CoCl2(10-14) with one added CoCl2 unit, reaction Co(CH3CN)* + CH3CN(g) → Co(CH3CN)2* at the added Co atom (originally bonded to 4 Cl), 1.49 nm² surface cell by HSE06-D3(BJ)//r2SCAN+rVV10 (remark: not checked against measurements) → reaction energy of the ligand's uptake -0.76 eV
CaF2(111), reaction CaI* + F* + HI(g) → CaI2* + HF(g) at a top Ca atom (originally bonded to 7 F), 1.52 nm² cell by ωB97M-V//r2SCAN+rVV10 (remark: not checked against measurements; a state may be metastable) → reaction energy of the ligand's uptake -0.03 eV
fluorinated α-Al2O3(0001), θ(F) = 10.2 nm⁻², reaction Al(HCOO)* + F* + HCOOH(g) → Al(HCOO)2* + HF(g) at a top Al atom (originally bonded to 3 F and 3 O), 1.37 nm² cell of a rebuilt version of the surface by HSE06-D3(BJ)//r2SCAN+rVV10 (remark: not checked against measurements; the surface has many rebuilt forms, and lower ones may exist) → reaction energy of the ligand's uptake -0.32 eV
NiCl2(10-14) with one added NiCl2 unit, reaction Ni(THF)* + THF(g) → Ni(THF)2* at the added Ni atom (originally bonded to 4 Cl), 1.44 nm² surface cell by rev-vdW-DF2//r2SCAN+rVV10 (remark: not checked against measurements) → reaction energy of the ligand's uptake -1.03 eV
m-HfO2(-111) fluorinated to 18.3 F per nm², reaction Hf* + THF(g) → Hf(THF)* at a top Hf atom (originally bonded to 6 F; already out on the surface, 6.3 Å from its lattice site), 1.31 nm² cell of a rebuilt version of the surface by ωB97M-V//r2SCAN+rVV10 (remark: not checked against measurements; a state may be metastable; the surface has many rebuilt forms, and lower ones may exist; the surface is metastable, as it has a lower form) → reaction energy of the ligand's uptake -1.68 eV
(111) face of β-PbF2, reaction Pb(NMe2)* + F* + Ga(NMe2)3(g) → Pb(NMe2)2* + GaF(NMe2)2(g) at a top Pb atom (originally bonded to 7 F), 1.35 nm² surface cell by HSE06-D3(BJ)//r2SCAN+rVV10 (remark: not checked against measurements; may include a rearrangement of the surface) → reaction energy of the ligand's uptake 0.53 eV
(01-12) surface of α-AlF3 at its hexacoordinate site, reaction Al(CH3)* + F* + Al(CH3)3(g) → Al(CH3)2* + AlF(CH3)2(g) at a top Al atom (originally bonded to 6 F), 1.92 nm² surface cell by HSE06-D3(BJ)//r2SCAN+rVV10 (remark: not checked against measurements) → reaction energy of the ligand's uptake 0.91 eV
GaN (0001) slab carrying 0.75 Cl per top Ga, reaction Ga(acac)* + Cl* + Hacac(g) → Ga(acac)2* + HCl(g) at a top Ga atom (originally bonded to 3 N and 2 Cl), 1.05 nm² surface cell by RPBE//r2SCAN+rVV10 (remark: not checked against measurements; a state may be metastable; the polar slab has an unscreened field) → reaction energy of the ligand's uptake 2.27 eV
ZnF2(101) facet, reaction ZnCl* + F* + SiCl4(g) → ZnCl2* + SiFCl3(g) at a top Zn atom (originally bonded to 5 F), 1.32 nm² surface cell by r2SCAN+rVV10 (remark: not checked against measurements; a state may be metastable) → reaction energy of the ligand's uptake -0.81 eV
fluorinated (110) surface of rutile SnO2 bearing 9.3 F atoms per nm², reaction Sn* + F* + HI(g) → SnI* + HF(g) at a top Sn atom (originally bonded to 5 O and 1 F), 1.29 nm² surface cell by rev-vdW-DF2//r2SCAN+rVV10 (remark: not checked against measurements; sensitive to the slab's thickness) → reaction energy of the ligand's uptake -0.51 eV
β-ZrF4(-111), reaction Zr(NH3)* + NH3(g) → Zr(NH3)2* at a top Zr atom (originally bonded to 6 F), 1.80 nm² cell by r2SCAN+rVV10 (remark: not checked against measurements; a state may be metastable) → reaction energy of the ligand's uptake -1.01 eV
ScF3(100) at its sixfold site, reaction Sc(HCOO)* + F* + HCOOH(g) → Sc(HCOO)2* + HF(g) at a top Sc atom (originally bonded to 6 F), 1.62 nm² cell by rev-vdW-DF2//r2SCAN+rVV10 (remark: not checked against measurements) → reaction energy of the ligand's uptake 0.03 eV